Simulation summary

Formula & Space group & Case & Theory & Remark & Result \\
\hline
Si5Sn & R32, rhombohedral & - & PET-MAD-S 1.6 (machine-learned potential) & - & lowest zone-center optical phonon frequency (negative if imaginary) 76.79 cm-1 \\
TiPtSi2 & Pmn21, orthorhombic & - & PBE & - & maximum distance from Si to its first-shell neighbors 2.663 angstrom \\
Ba2ZrSi2O8 & P4bm, tetragonal & -3% biaxial strain in the (001) plane & PBE & doubtful & hole effective mass mh* harmonically averaged over directions 3.118 m_e \\
ordered Sr0.5Ca0.5HfO3 & I-42m, tetragonal & - & PBE & doubtful & formation energy per atom -3.3 eV atom⁻¹ \\
ordered Si0.5Ge0.5 & R-3m, rhombohedral & - & PBE & - & G_Hill 55.73 GPa; aggregate Young's modulus Y (VRH) 133.6 GPa; elastic stiffness c11 155.6 GPa; elastic stiffness c12 37.48 GPa; elastic stiffness c13 28.85 GPa \\
Zr2Ti2NbN5 & C2/m & -2% biaxial strain in the (001) plane & r2SCAN & - & V/N 11 Å³/atom \\
rock-salt HfN & Fm-3m & -1% uniaxial strain along [001] & RPBE & - & lowest zone-center optical phonon frequency (negative if imaginary) 466.0 cm-1 \\
ordered Sn0.5Ge0.5SSe & - & isolated sheet & r2SCAN & doubtful & electron affinity 5.4 eV \\
Sc2InN3 & C2/m, monoclinic & +0.8% biaxial strain in the (001) plane & LDA & - & E_strain 1.704 meV/atom; average in-plane stress (tensile positive) 3.378 GPa \\
Cu2ZnSnO4 & I-4 & - & MACE-MPA-0 (machine-learned potential) & - & elastic stiffness c44 23.02 GPa \\
PbHg5S2Se4 & Cm, monoclinic & - & PBEsol & - & mean bond length between the Hg site and its 4 nearest neighbours 2.636 angstrom \\
In3P2Sb & I-4m2, tetragonal & at 3 GPa & PBEsol & - & lowest zone-center optical phonon frequency (negative if imaginary) 34.33 cm-1 \\
ordered Ge0.25Si0.75O2 & Immm, orthorhombic & +2.25% biaxial strain in the (001) plane & PBEsol & - & E_strain 19.41 meV/atom; average in-plane stress (tensile positive) 16.12 GPa \\
lanthanum yttrium oxide (LaYO3) & P3m1, trigonal & - & PBEsol & - & compression modulus 133 GPa \\
orthorhombic barium titanate & - & -2.4% biaxial strain in the (100) plane & rigid-ion Morse (force field) & doubtful & lowest zone-center optical phonon frequency (negative if imaginary) 195.5 cm-1 \\
Li4GaBSb2 & R-3m, rhombohedral & at 1.5 GPa & r2SCAN+SOC & - & theoretical band gap Eg 0.0 eV \\
WGeSi & Amm2, orthorhombic & -1% uniaxial strain along [010] & PBE & - & V/N 14 Å³/atom \\
Mg7Ta & Fm-3m, cubic & +3% uniaxial strain along [001] & EAM (force field) & - & V/N 22 Å³/atom \\
CuAlC2O6 & R-3, rhombohedral & - & PBEsol & - & formation energy per atom -1.6 eV atom⁻¹ \\
Ti2RhAl & P4/mmm & - & MACE-MPA-0 (machine-learned potential) & doubtful: it relaxed to a cell whose proportions differ from the given one's by over 8% & G_Hill 34.71 GPa; aggregate Young's modulus Y (VRH) 96.57 GPa; elastic stiffness c11 159.5 GPa; elastic stiffness c12 141.4 GPa; elastic stiffness c13 135.6 GPa; elastic stiffness c33 187.5 GPa \\
PX-phase lead titanate & - & - & HSE06 & - & theoretical band gap Eg 3.5 eV \\
HfSiC2 & P63mc, hexagonal & +1.6% biaxial strain in the (0001) plane & PBEsol & - & hole effective mass mh* harmonically averaged over directions 0.524 m_e; average in-plane stress (tensile positive) 4.076 GPa \\
Ta2WMo2 & Fmmm, orthorhombic & -0.8% uniaxial strain along [001] & EAM (force field) & - & E_strain 0.917 meV/atom; applied uniaxial stress (σ > 0 for tension) -2.222 GPa \\
La2ScAlO6 & I4/m, tetragonal & - & PBEsol & - & average electron effective mass 0.67 m_e \\
SnPtS4 & C2/m, monoclinic & - & LDA & - & average electron effective mass 0.42 m_e \\
PbSrZr2O6 & Amm2, orthorhombic & - & MACE-MPA-0 (machine-learned potential) & - & total energy with respect to the Cmmm structure 10.78 meV/atom \\
Sn5C3 & P-43m, cubic & - & PBE & without LO-TO splitting & ω_max(Γ) 455 cm-1 \\
Ba2PbSnO6 & P4/mmm, tetragonal & - & revPBE+D3(BJ) & - & theoretical band gap Eg 0.0 eV \\
WRu3 & Pm-3m, cubic & - & PBE & - & compression modulus 315 GPa \\
PbSnCl4 & - & sheet & LDA & - & theoretical band gap Eg 2.3 eV \\
WVS3Se & P3m1, trigonal & - & PBE+D3(BJ) & - & V/N 18 Å³/atom \\
gallium phosphide (GaP) & R-3m, rhombohedral & +2% biaxial strain in the (11-20) plane, other dimensions held & PBE & - & E_strain 8.565 meV/atom; average in-plane stress (tensile positive) 3.301 GPa \\